Simulation summary

| crystal | space group | system | functional | result |
|---|---|---|---|---|
| SnGe3 | P3m1 | P substituting for Sn (next to 1 Ge and 3 Sn), 16.7% P | AM05 | density of states within about 0.4 eV of the Fermi level 0.188 states/eV per atom |
| TaNbC | P3m1, no. 156 | - | DFT-PBEsol | density of states within about 0.4 eV of the Fermi level 0.376 states/eV per atom |
| NbMoS2Se2 | P-6m2, no. 187 | P-for-Se substitution, 1 of 8 replaced | r2SCAN+SOC | density of states within about 0.4 eV of the Fermi level 0.371 states/eV per atom |
| Sn2Si2Ge3C | Fmm2, no. 42 | - | DFT-PBE | density of states within about 0.4 eV of the Fermi level 0.097 states/eV per atom; energy of mixing from SnSiGe2 and SnSiC2 in the P-4m2 structure 112.7 meV/atom |